Simulation summary

Q: What does r2SCAN meta-GGA give for oxygen vacancy (V_O) close to the interface between amorphous HfO2 and amorphous In3GaZn2O8 (site in the amorphous HfO2 film, 0.1 Å off interface 2, bonds to 2 hafnium and 1 zinc) (remark: one site in one model; shallow levels aren't counted; a nearby site is lower; a lower state of another sort isn't counted; a lower structure may be missing)?
A: The stable charge across the gap of amorphous In3GaZn2O8 is 2 e.

Task: estimate the HISS result for an O vacancy near the interface of amorphous Al2O3 on amorphous In3GaZn2O8 (0.4 Å into the amorphous Al2O3 from interface 1) (remark: one site in one model; shallow levels aren't counted; a lower structure may be missing).
Answer: stable charge across the gap of amorphous In3GaZn2O8 2 e